Calculated properties

| compound | symmetry | case | method | remark | result |
|---|---|---|---|---|---|
| Hf1 Se6 Sn1 Ta1 | Cm, #8 | neutral hydrogen interstitial, relative to the pure elements, supercell of 27 atoms | MACE-MPA-0 (machine-learned potential) | doubtful: it includes the strain energy of another functional's geometry | E_form 0.4 eV |
| Fe4Zn3 | I4/mmm | (001) surface, 10.0 Å film | BEEF-vdW | - | net magnetic moment μ 1.1 μ_B/atom |
| Au6Ag2In | C2/m | - | PET-OMAD-S (machine-learned potential) | - | ΔE_f -0.1 eV atom⁻¹ |
| Al2 Mn2 V3 | R-3m, #166 | - | PBEsol | - | single-crystal elastic constant C13 102.9 GPa; single-crystal elastic constant C33 363.2 GPa; single-crystal elastic constant C44 86.20 GPa; maximum site-projected spin moment 0.708 μ_B; Poisson's ratio (Hill) 0.276; polycrystalline longitudinal elastic wave velocity v_l 7.370 km/s |
| Ga4 Mg1 Yb1 | P-6m2, #187 | (11-20)-oriented surface, 6.5-Å-thick slab | HSE06 | doubtful: it includes the strain energy of another functional's geometry | surface energy γ 0.9 J/m² |
| Al1 Ga4 Pd1 | I4/mcm, #140 | - | r2SCAN | - | lattice constant a 6.392 Å; length of lattice vector c 9.902 Å |
| Au1 Ba1 Ga1 Zn2 | I4mm, #107 | substitutional calcium impurity at the barium site, on 1 of 5 sublattice sites | PBEsol | - | lattice constant a 4.500 Å; length of lattice vector c 10.40 Å; average nearest-neighbor distance at the 18-coordinate dopant site 3.468 Å; per-atom volume change ΔV/V_0 -2.070 % |
| Cd1 Mg1 Se1 Te1 | R3m, #160 | - | PBEsol | - | single-crystal elastic constant C13 28.49 GPa; single-crystal elastic constant C33 65.67 GPa; single-crystal elastic constant C44 11.69 GPa; Poisson's ratio (Hill) 0.352; polycrystalline longitudinal elastic wave velocity v_l 3.595 km/s; polycrystalline shear wave velocity 1.718 km/s |
| Cl6 Cs2 Th1 | Fm-3m, #225 | (111)-oriented surface, 12.3-Å-thick slab | r2SCAN | - | EA 2.1 eV |
| Cu1 Ga1 O4 Si1 | I212121, #24 | substitutional antimony impurity at the silicon site, on 1 of 4 sublattice sites | sX-LDA | - | computed occupied-unoccupied gap 2.597 eV; net spin magnetic moment per cell 1 μ_B; maximum site-projected spin moment 0.857 μ_B |
| Sc3Ir2Ga4 | - | (001) film, about 14 Å thick (on the ordered crystal's own axes), with Pb for the outermost Ga | v2-sregTM | - | computed band gap 0.0 eV |
| Ba1 Mg2 Sb2 | I4/mmm, #139 | neutral antimony vacancy, supercell of 45 atoms | TASK | doubtful: the moment doesn't fit the electron count, so bands are partly filled on this k-mesh | computed largest eigenvalue gap in the neighborhood of the Fermi level 1.190 eV; computed occupied-unoccupied gap 0.000 eV |
| Ga1 Ti3 | Pm-3m, #221 | (111)-oriented surface, 6.9-Å-thick slab | r2SCAN | - | mean nearest-neighbour (NN) spacing 2.800 Å; geometric slab thickness excluding atomic radii 4.680 Å; shortest interatomic distance 2.789 Å |
| Mg1 Se4 Te1 Zn4 | Cm, #8 | (010)-oriented surface, 8.2-Å-thick slab | PBEsol | - | computed E_g (direct) 2.023 eV |
| ScPd2Cu | P4/mmm | - | r²SCAN+rVV10 | - | DOS within ~0.4 eV of E_F 0.351 states/eV per atom |
| Ag1 W3 | Immm, #71 | (010)-oriented surface, 8.8-Å-thick slab | r2SCAN | - | DOS within ~0.2 eV of E_F 0.778 states/eV per atom |
| Ca1 Cu6 Mg6 | P6/mmm, #191 | neutral copper vacancy, relative to the pure elements, supercell of 39 atoms | r2SCAN | - | E_form 1.0 eV |
| Bi2 F2 O1 Sr2 Ti2 | I4/mmm, #139 | - | PBEsol | - | computed band gap 0.0 eV |
| Ni4 O5 Zn1 | Immm, #71 | (001)-oriented surface, 7.3-Å-thick slab | r2SCAN | not the ground state | DOS within ~0.2 eV of E_F 0.287 states/eV per atom; spin polarization near the Fermi level -45.19 %; maximum site-projected spin moment 1.629 μ_B |
| trirutile-type nickel tantalate | - | (100)-oriented surface, 7.1-Å-thick slab | HSE06 | - | IP 8.6 eV |
| Nb2 Ta1 | - | film, in (001) orientation,, ~10 Å thick, outermost Nb replaced by V | SCAN+rVV10 | - | DOS within ~0.2 eV of E_F 1.160 states/eV per atom |
| Sc8 Se1 Si3 Te4 | R-3m, #166 | neutral scandium vacancy (next to 1 Se, 2 Si and 3 Te), relative to the pure elements, supercell of 32 atoms | HSE06 | doubtful: it includes the strain energy of another functional's geometry | E_form 2.8 eV |
| Mo1 V3 W3 | P-1, #2 | (010)-oriented surface, 12.6-Å-thick slab | HSE06 | doubtful: it includes the strain energy of another functional's geometry | surface energy γ 3.6 J/m² |
| As1 La2 Pd4 Sb3 | P-4m2, #115 | neutral lanthanum vacancy, supercell of 30 atoms | MS1 | - | DOS within ~0.4 eV of E_F 0.442 states/eV per atom |
| S3 Se1 Sn1 Ti1 | Imm2, #44 | - | mBEEF | doubtful: so small a gap may close between the k-points | computed band gap 0.1 eV |
| Ba2 Bi1 N1 Sr1 | P4/mmm, #123 | neutral strontium-on-barium antisite, relative to the pure elements, supercell of 30 atoms | PBEsol+D3(BJ) | doubtful: it includes the strain energy of another functional's geometry | E_form 0.0 eV |
| Al1 In2 Sr2 | C2/m, #12 | - | PBEsol | without LO-TO splitting | highest-frequency Γ mode without LO–TO splitting 245 cm⁻¹ |
| Cu1 O6 Ru2 | P42/mnm, #136 | - | PBEsol | without LO-TO splitting | highest-frequency Γ mode without LO–TO splitting 744 cm⁻¹ |
| Ga2 Rh2 Y1 | P4/nmm, #129 | - | r2SCAN | - | ΔE_f -0.9 eV atom⁻¹ |
| CaFePN | P4/nmm | Na substituting for Ca, 1 in 8 | optB88-vdW | doubtful: it includes the strain energy of another functional's geometry | energy of substitution 2.4 eV |
| Ba1 Ca1 Mg1 | C2/m, #12 | substitutional zinc impurity at the magnesium site, on 1 of 12 sublattice sites | PBEsol | doubtful: the average over energy may be far from the value at the Fermi level itself, and can even change the other way | DOS within ~0.4 eV of E_F 1.226 states/eV per atom |
| Au2 Eu1 Ge2 | I4/mmm, #139 | (100)-oriented surface, 4.4-Å-thick slab | PBEsol | - | spin polarization near the Fermi level 51.11 %; maximum site-projected spin moment 6.838 μ_B |